Computed values

Task: estimate the HISS result for tetragonal HfTe (P4/nmm) ((001) in-plane biaxial strain of +3.6%).
Answer: calculated E_gap 0.00 eV

Task: estimate the revPBE0 result for orthorhombic ordered In₀.₄Al₀.₆As₀.₈Sb₀.₂ (Imm2).
Answer: calculated E_gap 1.94 eV